DFT results

When CSe2 [Pa-3] is calculated with MS2, the calculated bandgap is 2.56 eV.

We ran DFT (LDA) on wurtzite BrLi [P6<sub>3</sub>mc, hexagonal] and found that its electron effective mass m* is 0.38 mₑ.